formula & symmetry & case & theory & remark & result \\
\hline
GaO$_4$V & Cmcm & -1.5% uniaxial strain along [100] & PET-OMat-S+D3(BJ) (machine-learned potential) & - & average volume per atom 12 Å3/atom \\
CuFeCoSnGe & Pmma & spins parallel & HSE06 & - & largest on-site spin moment 2.740 Bohr magnetons \\
Al$_2$Mg$_2$Tl & P2/m & - & HSE06 & - & lowest Γ-point phonon frequency excluding acoustic modes (imaginary reported as negative) 49.24 1/cm \\
elpasolite Cs$_2$F$_6$InNa & - & - & MACE-MPA-0 (machine-learned potential) & - & incompressibility 32 GPa \\
Au$_5$Co$_4$In & P4/mmm & - & MACE-MPA-0 (machine-learned potential) & without LO-TO splitting & top zone-centre optical mode 185 1/cm \\
Co$_2$NiPt$_2$ & R3m & on the lattice of Co2NiAl2 & r2SCAN & - & average nearest-neighbor distance ⟨d$_{NN}$⟩ 2.398 Å; average of the 14 shortest interatomic distances from the Pt site 2.640 Å \\
C$_4$H$_6$I$_2$N$_2$Zn & Cmcm & at 2 GPa & DD-PBE0+SOC & - & calculated E$_g$ (direct) 5.988 eV \\
YRu4Si6 & I-42m & - & PBEsol & - & density of states within about 0.4 eV of the Fermi energy 0.365 states/eV per atom \\